First-principles data

Within r²SCAN, N occupying the oxygen site in amorphous 4:1:1 In-Ga-Zn oxide (site: O, original coordination: 4 In (2.05, 2.18, 2.26, 2.46 Å)) (remark: a learned potential made the glass; not checked against measurements, and a related check on crystals missed; one site in one model) is found to have a reaction energy for filling the oxygen vacancy with ½N$_2$ (charge state 0 → -1, Fermi level at the CBM, negative if favorable) of 1.17 eV and a reaction energy for filling the oxygen vacancy with ½N$_2$ (charge state +2 → -1, Fermi level at the CBM, negative if favorable) of 2.68 eV.
An O atom (bonded to 3 Ga at 1.82 to 1.89 Å) in glassy Ga$_2$O$_3$ (quenched structure 4, no defects) was studied in HSE06 on r²SCAN geometries (remark: such values missed their lab check; a learned potential made the glass), where its ¹⁷O quadrupole coupling constant (C_Q) equals 5.24 MHz.
Within r²SCAN+rVV10, the reaction Mo(CO)6 → Mo(CO)5* + CO* at a full inhibitor layer of (dimethylamino)trimethylsilane (bound by SiMe3(NMe2) → SiC5H14N* + ½ H2; 2.0 per nm²) on clean W(110) surface (A = 1.48 nm² per cell) (remark: not checked against measurements; the inhibitors move aside, over an unknown barrier) is found to have an E(adsorbed products) − E(separated reactants) of -4.56 eV.
The reaction [C6H5N]H* + HfCp(NMe2)3 → [C6H5N]Hf(C5H5)(NMe2)2* + HNMe2 (HfCp(NMe2)3 = (cyclopentadienyl)tris(dimethylamido)hafnium) at a full inhibitor layer of aniline (bound by aniline + OH* → C6H6N* + H2O; 4.2 per nm²), less one molecule per cell, on amorphous HfO2 with 6.7 OH per nm² (1.19 nm² cell, gas at 10 Pa) was studied in transition-state theory on ωB97M-V//r²SCAN+rVV10 (remark: not checked against measurements; an unconfirmed saddle; one patch of a glass that a learned potential made; the separated products may be too high; with estimated vibrations), where its log10 of the net rate per site in s⁻¹ at 150 °C, ignoring competing reactions equals -14.7, its log10 of the net rate per site in s⁻¹ at 250 °C, ignoring competing reactions equals -12.9 and its log10 of the net rate per site in s⁻¹ at 350 °C, ignoring competing reactions equals -11.6.
Within PBE0-D3(BJ), the gas-phase reaction SiH2Br2 + HF → SiHFBr2 + H2 is found to have an absolute value of the TS imaginary frequency of 1108 cm^-1, a length of the F-H bond being cleaved at the first-order saddle point of 1.198 Å, a length of the Si-H bond being cleaved at the first-order saddle point of 1.665 Å, an internuclear distance of the partially formed H-H bond in the activated complex of 0.984 Å and a forming Si-F bond length in the transition state of 1.906 Å.
an adlayer of Cp on Si-terminated tetragonal WSi2(112) (1.24 nm² cell) was studied in optB88-vdW//rev-vdW-DF2 (remark: not checked against measurements; the surface itself rearranges; a forced packing, past saturation), where its mean energy of formation per adsorbate from CH$_4$(g) and H$_2$(g) at 5.6 per nm² equals 5.71 eV and its mean energy of formation per adsorbate from CH$_4$(g) and H$_2$(g) at 6.4 per nm² equals 6.24 eV.
Within r²SCAN+rVV10, alpha-cristobalite SiO$_2$(101) bearing 4.9 × 10¹⁴ F atoms/cm², after subsequent adsorption of 3.7 × 10¹⁴ HF molecules/cm² (surface area of 1.63 nm² per cell) (remark: a rebuilt layer, which a real surface needn't reach) is found to have an average Bader atomic charge before the modification, for lifted surface Si bonded to 1 of the added F of 3.37 e, a post-modification mean Bader charge, lifted surface Si bonded to 1 added F of 3.37 e, an initial mean length of the Si–O back bonds that survive modification, for surface Si that ends up lifted and bonded to 1 added F of 1.612 Å and a mean bond length after surface treatment for the retained back bonds to oxygen of a lifted surface silicon atom binding 1 added F of 1.616 Å.
An O atom (neighbours Zn at 2.09 Å (which has 3 O), In at 2.10 Å (6 O), In at 2.25 Å (5 O), In at 2.33 Å (6 O); 2.57 Å from the defect) at an O vacancy (charge 0; the missing O was bonded to 1 In, 1 Ga and 2 Zn; nearest metals Zn at 1.5 Å, Ga at 2.0 Å, Zn at 2.3 Å, In at 2.9 Å and Ga at 3.3 Å) in amorphous InGaZnO4 was studied in HSE06 ΔSCF on r²SCAN geometries (remark: not checked against measurements; a learned potential made the glass), where its O 1s core-level binding energy shift relative to the O average in the defect-free film equals -0.06 eV.
Within optB86b-vdW on r²SCAN geometries, hafnium at the copper position in Al$_2$Cu (I4/mcm, No. 140) (remark: not checked against measurements) is found to have an E$_{sol}$(Hf), μ_Hf = E$_{bulk}$(Hf), μ_Cu = E$_{bulk}$(Cu) of 1.70 eV.
Interstitial N in TiSi (Pnma) was studied in PBEsol + defect scattering theory (remark: not checked against measurements; only the initial slope, as a whole at.% may add far less), where its orientationally averaged specific residual resistivity (dilute limit) equals 73.2 μΩ cm per at.%.
Within PBEsol ΔSCF on r²SCAN+rVV10 geometries, a C atom (bonded to H, 2 C and Hf; one of 5 alike) of intact adsorbed HfCp(NMe2)3 on Ru(0001)-(2×2) with 0.25 ML of O in hcp sites (θ = 0.99 nm⁻²) (remark: its lab check passed, but had no case like this) is found to have a C 1s core-level binding energy (CLBE, Fermi-level reference, aligned to one measured peak) of 284.62 eV.
Within r²SCAN, an O atom (bonded to 2 In and 2 Zn; 3.64 Å from the defect) (the higher in shift of 2 such) at an O vacancy holding one H (charge -1; as H on metal; the missing O was bonded to 1 In, 1 Ga and 1 Zn; nearest metals In at 1.7 Å, In at 2.0 Å, In at 2.3 Å, Zn at 2.3 Å and Zn at 3.7 Å) in a-In–Ga–Zn–O with cation ratio In:Ga:Zn = 5:1:6 (remark: not checked against measurements; a learned potential made the glass; the structure isn't a minimum in HSE06; metals trap two of the electrons, and in HSE06 such forms are almost never as stable as charge +1; without the cell's charged background, about 0.2 eV higher per unit of positive charge; with the core hole its sign may differ) is found to have an initial-state oxygen 1s core-electron binding energy minus its mean value in the film without defects of 0.54 eV and an initial-state O 1s core-level shift (CLS) from the same atom's binding energy in the pristine structure of 0.14 eV.